Formula, Symmetry, System, experimental value, Functional, Remark, Result
CaF2-type nickel disilicide, -, "(111) surface, 9.4 Å thin film", -, PET-OMat-S (machine-learned potential), -, surface energy σ 1.1 J/m2
α-tungsten, -, "(111) surface, 6.4 Å thin film", W (Im-3m): mean surface energy = 2.9 J/m² (crystal-vapour), GGA-PBE, doubtful: it includes the strain energy of another functional's geometry, surface energy σ 3.8 J/m2
L10 NiFe, P4/mmm, "neutral C interstitial, under -4.5% of biaxial strain in the (001) plane, 32-atom cell", -, GGA-PBEsol, -, largest displacement magnitude among host-lattice atoms 0.145 Å
YCBr, C2/m, "free-standing 2D crystal, 2L", -, PBE+D3(BJ), -, WF 4.5 eV
In6Al, C2/m, "(100) surface, 11.7 Å thin film", -, DFT-LDA, -, average DOS within approximately ±0.2 eV of the Fermi level 0.506 states/eV per atom
RuCu3Al8, C222, "Li substituting for Cu (site 2 of 3), 1 in 9", -, GGA-PBEsol, doubtful: it includes the strain energy of another functional's geometry, substitution energy 0.5 eV
Y2Si3N4O3, P-42_1m, "(100) surface, 3.8 Å thin film", -, HSE06@PBE, -, calculated energy gap 3.8 eV
VMoO5 (vanadyl molybdate), P4/n, "free-standing 2D crystal, 2L", -, HSE06 hybrid DFT, doubtful: this k-mesh is coarse for a metal, E_vac − E_CBM 5.5 eV